Computed values

crystal & space group & system & method & remark & result \\
\hline
SnGe$_2$C$_3$Si$_2$ & P1 & biaxially strained by +1.2% in the (001) plane & PET-OMat-S (machine-learned potential) & - & total energy per atom referenced to zero strain 3.129 meV/atom; average in-plane stress (tensile positive) 2.787 GPa \\
CaCu$_3$PdZn$_2$ & Fmm2 & biaxially strained by +0.8% in the (001) plane & DFT-PBEsol & - & total energy per atom referenced to zero strain 0.968 meV/atom; average in-plane stress (tensile positive) 1.381 GPa \\
SrCaMg$_4$O$_6$ & C2/m & biaxially strained by +0.5% in the (001) plane & DFT-PBEsol & - & total energy per atom referenced to zero strain 0.420 meV/atom; average in-plane stress (tensile positive) 1.358 GPa \\
Fe$_2$Sb$_3$ & R$\bar{3}$c & biaxially strained by -1.5% in the (0001) plane & DFT-PBEsol & - & total energy per atom referenced to zero strain 4.401 meV/atom; average in-plane stress (tensile positive) -2.491 GPa \\
Mg$_6$SnO$_8$ & Fm$\bar{3}$m & +1.5% (001) biaxial strain, out-of-plane dimension fixed & MACE-MPA-0 (machine-learned potential) & - & total energy per atom referenced to zero strain 4.200 meV/atom; average in-plane stress (tensile positive) 3.962 GPa \\
Ni$_2$In$_3$ & P$\bar{3}$m1 & uniaxial [0001] strain of +2.4%, laterally clamped & DFT-PBEsol & doubtful & total energy per atom referenced to zero strain 6.034 meV/atom \\
delta-AuSn & - & biaxially strained by -2% in the (0001) plane & PBEsol+D3(BJ) & doubtful & total energy per atom referenced to zero strain 10.99 meV/atom \\
ordered MnAl$_{1.5}$Ga$_{1.5}$ & C222 & biaxially strained by +2.4% in the (001) plane & PET-OMat-S (machine-learned potential) & - & total energy per atom referenced to zero strain 10.13 meV/atom; average in-plane stress (tensile positive) 4.436 GPa \\
Rb$_2$CaMgSb$_2$ & P$\bar{4}$m2 & +0.5% [001] uniaxial strain & DFT-PBEsol & - & total energy per atom referenced to zero strain 0.063 meV/atom; axial stress under uniaxial loading (tensile positive) 0.126 GPa \\
Tl$_2$Cu$_2$ZrSe$_4$ & C2/m & biaxially strained by +0.5% in the (001) plane & DFT-PBEsol & - & total energy per atom referenced to zero strain 0.229 meV/atom; average in-plane stress (tensile positive) 0.395 GPa \\
ScMnPt2 & P4/mmm & -3.6% biaxial strain in the (001) plane & DFT-PBEsol & - & total energy per atom referenced to zero strain 34.20 meV/atom; average in-plane stress (tensile positive) -9.949 GPa \\
wurtzite-derived Zn$_2$PN$_3$ & - & biaxially strained by +2% in the (001) plane & DFT (r2SCAN) & - & total energy per atom referenced to zero strain 10.01 meV/atom; average in-plane stress (tensile positive) 7.592 GPa \\
YScTaNbO8 & P2 & +2% uniaxial strain along [100] & DFT-PBEsol & - & total energy per atom referenced to zero strain 2.532 meV/atom; axial stress under uniaxial loading (tensile positive) 3.537 GPa \\
Sb$_4$As$_2$TeS$_3$ & Cm & -0.8% [010] uniaxial strain & r²SCAN+D3(BJ) & - & total energy per atom referenced to zero strain 0.361 meV/atom; axial stress under uniaxial loading (tensile positive) -0.549 GPa \\
filled skutterudite LaOs$_4$As$_{12}$ & - & -2.4% [111] uniaxial strain & PET-OMat-S (machine-learned potential) & - & total energy per atom referenced to zero strain 6.786 meV/atom; axial stress under uniaxial loading (tensile positive) -4.845 GPa \\
In$_2$GaAlSb$_2$As$_2$ & Cm & +1.6% [001] uniaxial strain & DFT-PBEsol & - & total energy per atom referenced to zero strain 1.607 meV/atom; axial stress under uniaxial loading (tensile positive) 1.159 GPa \\
ordered Cd$_{0.5}$Zn$_{0.5}$Te & Pna2$_1$ & -3.6% [001] uniaxial strain & PET-OMat-S (machine-learned potential) & - & total energy per atom referenced to zero strain 8.376 meV/atom; axial stress under uniaxial loading (tensile positive) -2.266 GPa \\
AgLi$_2$IrH$_6$ & P$\bar{3}$m1 & biaxially strained by -0.5% in the (0001) plane & DFT-PBEsol & - & total energy per atom referenced to zero strain 0.180 meV/atom; average in-plane stress (tensile positive) -0.401 GPa \\
gahnite (ZnAl$_2$O$_4$) & - & +0.5% [110] uniaxial strain & DFT-PBEsol & - & total energy per atom referenced to zero strain 0.166 meV/atom; axial stress under uniaxial loading (tensile positive) 1.367 GPa \\
Ni$_3$Pd$_3$Sn$_2$ & P2$_1$/m & +3% shear deformation between [001] and [010] & PET-OMAD-S (machine-learned potential) & - & total energy per atom referenced to zero strain 2.291 meV/atom; shear stress 1.701 GPa \\
PtSi$_2$O$_4$ & P2$_1$/c & -1% [100] uniaxial strain & rev-vdW-DF2 & - & total energy per atom referenced to zero strain 1.078 meV/atom; axial stress under uniaxial loading (tensile positive) -3.034 GPa \\
Ta6FeP2 & P-62m & +3.38% shear strain between [1-100] and [11-20] & PET-OMat-S (machine-learned potential) & - & total energy per atom referenced to zero strain 5.390 meV/atom; shear stress 3.294 GPa \\
TiVO$_4$ & Pmc2$_1$ & biaxially strained by -0.75% in the (001) plane & SevenNet-0 (machine-learned potential) & - & total energy per atom referenced to zero strain 0.600 meV/atom; average in-plane stress (tensile positive) -0.733 GPa \\
Lu$_3$ScSb$_4$ & Pm$\bar{3}$m & -1.5% [111] uniaxial strain & DFT (r2SCAN) & doubtful & total energy per atom referenced to zero strain 0.438 meV/atom \\
ordered GeSe$_{0.25}$Te$_{0.75}$ & Cm & -3.6% (001) biaxial strain, out-of-plane dimension fixed & SG4 & - & total energy per atom referenced to zero strain 25.82 meV/atom; average in-plane stress (tensile positive) -4.975 GPa \\
W$_2$CoAl$_3$ & R$\bar{3}$m & +3% (0001) biaxial strain, out-of-plane dimension fixed & PET-OMAD-S (machine-learned potential) & - & total energy per atom referenced to zero strain 34.36 meV/atom; average in-plane stress (tensile positive) 13.73 GPa \\
YbNi$_2$As$_2$ & I4/mmm & biaxially strained by +1% in the (100) plane & SevenNet-0 (machine-learned potential) & - & total energy per atom referenced to zero strain 1.414 meV/atom; average in-plane stress (tensile positive) 1.411 GPa \\
ErTi$_2$Ga$_4$ & I4/mmm & biaxially strained by +1% in the (001) plane & SevenNet-0 (machine-learned potential) & - & total energy per atom referenced to zero strain 1.113 meV/atom; average in-plane stress (tensile positive) 0.977 GPa \\
Hf$_3$Zr$_3$GeSi$_2$ & P$\bar{6}$2m & biaxially strained by +0.5% in the (11$\bar{2}$0) plane & hybrid DFT (HSE06) & - & total energy per atom referenced to zero strain 0.834 meV/atom; average in-plane stress (tensile positive) 1.276 GPa \\
La$_2$NiSb & Pnma & -2% [001] uniaxial strain & PET-OMat-S (machine-learned potential) & - & total energy per atom referenced to zero strain 1.623 meV/atom; axial stress under uniaxial loading (tensile positive) -0.955 GPa \\
monoclinic AlNbO4 & C2/m & +4.5% shear strain between [100] and [010] & DFT (r2SCAN) & - & total energy per atom referenced to zero strain 4.765 meV/atom; shear stress 2.895 GPa \\
Ge$_{10}$Sn$_3$SiC$_2$ & Cm & +1.2% [010] uniaxial strain & SevenNet-l3i5 (machine-learned potential) & - & total energy per atom referenced to zero strain 0.492 meV/atom; axial stress under uniaxial loading (tensile positive) 0.578 GPa \\